Calculated properties

r2SCAN predicts that an O atom (bonded to 1 In and 3 Zn at 1.90 to 2.07 Å) in amorphous phase of In-Ga-Zn-O with 1:1:2 cation stoichiometry (defect-free quenched configuration #4) (remark: such values missed their lab check; a learned potential made the glass) has a ¹⁷O NMR quadrupolar coupling parameter C_Q of -3.51 MHz and a η (EFG) of 0.69.
r2SCAN with semicore states gives an O atom (bonded to 4 Ga at 1.84 to 2.28 Å) in amorphous phase of In-Ga-Zn-O with 1:4:1 cation stoichiometry (defect-free quenched configuration #1) (remark: such values missed their lab check; a learned potential made the glass) a ¹⁷O NMR quadrupolar coupling parameter C_Q of 4.35 MHz.
LAK on r2SCAN geometries gives an O atom (bonded to 1 Ga and 2 Zn; to 1 Ga and 3 Zn without the defect; 3.53 Å from the defect) at interstitial H (charge -1; as a hydroxyl; nearest metals Ga at 2.3 Å, Ga at 2.4 Å, Zn at 2.6 Å, Zn at 2.6 Å and Zn at 2.6 Å) in amorphous phase of In-Ga-Zn-O with 2:1:1 cation stoichiometry (remark: such values missed their lab check; a learned potential made the glass; it may ionize in a larger cell; metals trap two of the electrons, and in HSE06 such forms are almost never as stable as charge +1) a ¹⁷O NMR quadrupolar coupling parameter C_Q of 4.30 MHz.
LAK on r2SCAN geometries gives an O atom (bonded to 2 Ga and 1 Zn; 2.51 Å from the defect) at an O vacancy (charge +2; the missing O was bonded to 1 Ga and 3 Zn; nearest metals Zn at 1.8 Å, Zn at 2.3 Å, Zn at 2.3 Å, Ga at 2.3 Å and Ga at 3.2 Å) in amorphous phase of In-Ga-Zn-O with 1:1:4 cation stoichiometry (remark: such values missed their lab check; a learned potential made the glass; includes a lasting rearrangement of the glass) a ¹⁷O NMR quadrupolar coupling parameter C_Q of 5.38 MHz.
HSE06 on r2SCAN geometries gives an O atom (bonded to 2 In and 1 Ga; 3.81 Å from the defect) at an O vacancy holding one H (charge +1; as H on metal; the missing O was bonded to 3 In; nearest metals In at 1.9 Å, In at 2.2 Å, In at 2.8 Å, In at 3.3 Å and In at 3.6 Å) in amorphous phase of In-Ga-Zn-O with 10:1:1 cation stoichiometry (remark: such values missed their lab check; a learned potential made the glass) a ¹⁷O NMR quadrupolar coupling parameter C_Q of 5.13 MHz.
r2SCAN gives an O atom (bonded to 2 In and 2 Ga at 1.88 to 2.39 Å) in InGaZnO4 (amorphous, low density, 4.75 g/cm³) (defect-free quenched configuration #7) (remark: such values missed their lab check; a learned potential made the glass) a ¹⁷O NMR quadrupolar coupling parameter C_Q of 3.58 MHz and a η (EFG) of 0.05.
HSE06 on r2SCAN geometries predicts that an O atom (bonded to 1 In and 3 Zn at 1.99 to 2.04 Å) in amorphous phase of In-Ga-Zn-O with 4:2:3 cation stoichiometry (defect-free quenched configuration #4) (remark: such values missed their lab check; a learned potential made the glass) has a ¹⁷O NMR quadrupolar coupling parameter C_Q of -3.99 MHz.
r2SCAN with semicore states gives an O atom (bonded to 2 Ga and 1 Zn at 1.84 to 2.05 Å) in amorphous phase of In-Ga-Zn-O with 1:3:2 cation stoichiometry (defect-free quenched configuration #4) (remark: such values missed their lab check; a learned potential made the glass) a ¹⁷O NMR quadrupolar coupling parameter C_Q of 6.45 MHz.
r2SCAN predicts that an O atom (bonded to 1 In and 3 Zn; 3.20 Å from the defect) at an O vacancy (charge 0; the missing O was bonded to 2 In and 3 Zn; nearest metals Zn at 1.7 Å, In at 2.0 Å, Zn at 2.2 Å, Zn at 2.6 Å and In at 2.6 Å) in a-InZnO (In:Zn = 1:1) (remark: such values missed their lab check; a learned potential made the glass) has a ¹⁷O NMR quadrupolar coupling parameter C_Q of -1.75 MHz and a η (EFG) of 0.62.
HSE06 on r2SCAN geometries gives an O atom (bonded to 1 In and 3 Zn at 1.95 to 2.14 Å) in amorphous In-Zn oxide (In:Zn = 1:3) (defect-free, quenched sample 4) (remark: such values missed their lab check; a learned potential made the glass) a ¹⁷O NMR quadrupolar coupling parameter C_Q of 3.28 MHz.
r2SCAN predicts that an O atom (neighbours Ga at 1.87 Å (which has 5 O), Ga at 1.89 Å (5 O), Ga at 1.89 Å (4 O); 2.71 Å from the defect) at an O vacancy (charge +2; the missing O was bonded to 3 Ga; nearest metals Ga at 1.9 Å, Ga at 2.1 Å, Ga at 2.3 Å, Ga at 3.0 Å and Ga at 3.1 Å) in amorphous-phase Ga2O3 (remark: such values missed their lab check; a learned potential made the glass; includes a lasting rearrangement of the glass) has a ¹⁷O NMR quadrupolar coupling parameter C_Q of 5.41 MHz and a η (EFG) of 0.58.
r2SCAN predicts that an O atom (neighbours Zn at 1.99 Å (which has 4 O), Zn at 2.03 Å (4 O), Zn at 2.06 Å (3 O), Zn at 2.15 Å (4 O), Zn at 2.41 Å (4 O); 3.36 Å from the defect) at an O vacancy holding one H (charge +1; as H on metal; the missing O was bonded to 4 Zn; nearest metals Zn at 2.0 Å, Zn at 2.1 Å, Zn at 2.2 Å, Zn at 2.6 Å and Zn at 3.6 Å) in a-InZnO (In:Zn = 1:5) (remark: such values missed their lab check; a learned potential made the glass; includes a lasting rearrangement of the glass) has a ¹⁷O NMR quadrupolar coupling parameter C_Q of 2.25 MHz and a η (EFG) of 0.69.
LAK on r2SCAN geometries predicts that an O atom (bonded to 4 In; 2.78 Å from the defect) at interstitial H (charge +1; as a hydroxyl; nearest metals In at 2.4 Å, In at 2.6 Å, In at 2.8 Å, In at 2.9 Å and In at 3.4 Å) in amorphous phase of In-Ga-Zn-O with 3:1:2 cation stoichiometry (remark: such values missed their lab check; a learned potential made the glass) has a ¹⁷O NMR quadrupolar coupling parameter C_Q of 1.64 MHz.
r2SCAN predicts that an O atom (bonded to 2 In and 1 Ga; 3.88 Å from the defect) at interstitial H (charge -1; as a hydroxyl; nearest metals Ga at 2.3 Å, In at 2.5 Å, In at 2.8 Å, In at 3.1 Å and In at 3.4 Å) in a-InGaO (In:Ga = 1:1) (remark: such values missed their lab check; a learned potential made the glass; metals trap two of the electrons, and in HSE06 such forms are almost never as stable as charge +1; includes a lasting rearrangement of the glass) has a ¹⁷O NMR quadrupolar coupling parameter C_Q of 4.53 MHz and a η (EFG) of 0.71.
HSE06 on r2SCAN geometries gives an O atom (bonded to 1 Ga and 2 Zn; 3.19 Å from the defect) at an O vacancy (charge +2; the missing O was bonded to 1 Ga and 2 Zn; nearest metals Zn at 2.5 Å, Zn at 2.5 Å, Ga at 2.9 Å, Ga at 3.1 Å and Ga at 3.4 Å) in a-GaZnO (Ga:Zn = 1:2) (remark: such values missed their lab check; a learned potential made the glass; includes a lasting rearrangement of the glass) a ¹⁷O NMR quadrupolar coupling parameter C_Q of 4.95 MHz.
r2SCAN with semicore states predicts that an O atom (bonded to 3 Ga and 1 Zn at 1.84 to 2.29 Å) in amorphous Ga-Zn oxide (Ga:Zn = 5:1) (defect-free, quenched sample 2) (remark: such values missed their lab check; a learned potential made the glass; the sign means little, as η is near 1) has a ¹⁷O NMR quadrupolar coupling parameter C_Q of 3.56 MHz.
LAK on r2SCAN geometries gives an O atom (bonded to 4 In; 3.13 Å from the defect) at interstitial H (charge -1; as H on metal; nearest metals In at 2.0 Å, In at 2.0 Å, In at 2.7 Å, In at 3.1 Å and In at 3.2 Å) in amorphous In-Zn oxide (In:Zn = 5:1) (remark: such values missed their lab check; a learned potential made the glass; usually not the lowest form at this charge; includes a lasting rearrangement of the glass) a ¹⁷O NMR quadrupolar coupling parameter C_Q of -1.57 MHz.
r2SCAN predicts that an O atom (bonded to 3 In and 1 Ga; 2.97 Å from the defect) at interstitial H (charge -1; as a hydroxyl; nearest metals Ga at 2.4 Å, Ga at 2.5 Å, In at 2.7 Å, Ga at 2.8 Å and In at 3.0 Å) in a-InGaO (In:Ga = 3:1) (remark: such values missed their lab check; a learned potential made the glass; it may ionize in a larger cell; metals trap two of the electrons, and in HSE06 such forms are almost never as stable as charge +1; includes a lasting rearrangement of the glass) has a ¹⁷O NMR quadrupolar coupling parameter C_Q of -2.72 MHz and a η (EFG) of 0.79.
LAK on r2SCAN geometries predicts that an O atom (bonded to 2 In and 2 Zn; 3.16 Å from the defect) at an O vacancy (charge +2; the missing O was bonded to 1 In and 3 Zn; nearest metals Zn at 2.0 Å, Zn at 2.0 Å, Zn at 2.3 Å, In at 2.7 Å and In at 3.3 Å) in a-InZnO (In:Zn = 2:1) (remark: such values missed their lab check; a learned potential made the glass) has a ¹⁷O NMR quadrupolar coupling parameter C_Q of 0.86 MHz.